Calculations on Rb<sub>2</sub>Al<sub>2</sub>SeS<sub>3</sub> (space group Pm, monoclinic) with r²SCAN yield a mixing energy relative to RbAlS<sub>2</sub> and RbAlSe<sub>2</sub> in the Ama2 structure of -2.459 meV atom⁻¹.

Calculations on Rb2Al2Se3S (space group Pm) with GGA-PBEsol yield a mixing energy relative to RbAlS<sub>2</sub> and RbAlSe<sub>2</sub> in the Ama2 structure of -1.307 meV atom⁻¹.